Calculated properties

r2SCAN run on Sr₂ZrRuO₆ (space group I4/m, No. 87) finished: spin polarization ratio near the Fermi energy = -100 %, largest on-site spin moment = 1.462 Bohr magnetons
PBEsol run on triiron carbide (space group Pnma, No. 62), -0.75% biaxial strain in the (100) plane finished: spin polarization ratio near the Fermi energy = -7.95 %, largest on-site spin moment = 1.788 Bohr magnetons, elastic strain energy = 1.444 meV atom⁻¹
PBE run on MnPd (space group Pm-3m, No. 221) (remark: not the ground state; doubtful) finished: spin polarization ratio near the Fermi energy = -38.60 %
PBEsol run on Fe3PtB4 (space group Pm) finished: spin polarization ratio near the Fermi energy = -61.86 %, largest on-site spin moment = 1.355 Bohr magnetons